GeAl₂O₄ [Ama2], neutral vacant Ge site (Va_Ge), supercell of 42 atoms by DD-r2SCANH => calculated gap between filled and empty levels 3.513 eV, net spin moment of the cell 0.000 μB, largest spin moment on one atom 0.184 μB
La3YO6 [R-3], P substituting for O (site 1 of 2), 1 in 24 by DD-r2SCANH => calculated gap between filled and empty levels 2.659 eV, net spin moment of the cell 1 μB, largest spin moment on one atom 0.554 μB
B₆P₂AsSb₃ [P3m1], neutral Sb self-interstitial (Sbᵢ), supercell of 48 atoms by DFT-HSE06 => calculated gap between filled and empty levels 0.000 eV
orthorhombic CaGeO₃ perovskite, Ga substitutional on Ge (Ga_Ge), 1 out of 8 by DFT-HSE06 (remark: doubtful: a missing or small moment may come from starting with too little spin, or none) => calculated gap between filled and empty levels 0.000 eV
LiCoPO₄ [C2/c], neutral antisite P on the Li sublattice (P_Li), supercell of 42 atoms by DFT-PBEsol => calculated gap between filled and empty levels 0.020 eV
WMo₃Se₃Te₅ [P3m1] by rev-vdW-DF2 => calculated gap between filled and empty levels 0.149 eV
TiSn4Se10 [P-3m1], neutral Sn vacancy (site 1 of 2), 45-atom cell by DFT (LDA) (remark: doubtful: the cell's symmetry or starting geometry may have kept it from a lower structure) => calculated gap between filled and empty levels 0.000 eV
In₅AlAs₄Sb₂ [P1], neutral Cu interstitial (Cuᵢ), supercell of 24 atoms by DFT-HSE06 => calculated gap between filled and empty levels 0.000 eV
In₇P₄As₂Sb [Cm], Si substitutional on P (Si_P) (site 3 of 4), 1 out of 12 by DFT-r2SCAN => calculated gap between filled and empty levels 0.000 eV
rhombohedral BiAlO3 [R3c], P substituting for Al, 12.5% P by vdW-DF-cx => calculated gap between filled and empty levels 1.263 eV
MgCdSTe [Pmm2], Sb substitutional on Te (Sb_Te), 1 out of 8 by DFT-HSE06 => calculated gap between filled and empty levels 0.817 eV, net spin moment of the cell 1 μB, largest spin moment on one atom 0.308 μB
Mo2SeTe3 [P2/m], P substituting for Se, 1 in 4 by DFT-HSE06 (remark: doubtful: a missing or small moment may come from starting with too little spin, or none) => calculated gap between filled and empty levels 0.000 eV, net spin moment of the cell 0.000 μB, largest spin moment on one atom 0.000 μB